DFT results

We ran r²SCAN on interstitial B at the coincidence interface of NiAl(110) with bcc Ta(110) (most stable site, 1 solute atom per 0.70 nm² of interface area, commensurate at 2:3 surface cells, rotation 0°, ε(Ta) = 0.1% and 0.1%) (remark: an idealized interface, with no sites tried inside the Ta) and found that its nearest Ni neighbor distance of the B solute is 2.02 Å, its nearest Al neighbor distance of the B solute is 2.28 Å, its nearest Ta neighbor distance of the B solute is 2.29 Å, its B solute charge from Bader analysis is -1.78 e and its V_Voronoi of the B solute is 9.7 Å3.